r2SCAN+rVV10 gives the reaction O-SiH3* + glycol → O-SiH2(OCH2CH2OH)* + H2 (co-reactant's ligand exchange; following O-H* + SiH3(NiPr2) → O-SiH3* + HNiPr2; the grafted Si is bonded to one O of the surface) on SiO<sub>2</sub>(101) (α-cristobalite, 4.9 single silanols/nm²) (periodic cell with a 1.63 nm² cross section) a post-reaction bond distance R(Si-O) of the newly formed bond of 1.65 Å and a post-reaction bond distance R(H-O) of the newly formed bond of 0.98 Å.